{"formula": "Pd2Al3 intermetallic", "sg": "P-3m1, no. 164", "case": "isolated 0.42 nm thick (11-20) slab, 2 atomic layers", "xc": "PBEsol on rescaled r2SCAN geometries", "remark": "this method missed its lab check on elements' work functions", "WF [eV]": 4.71}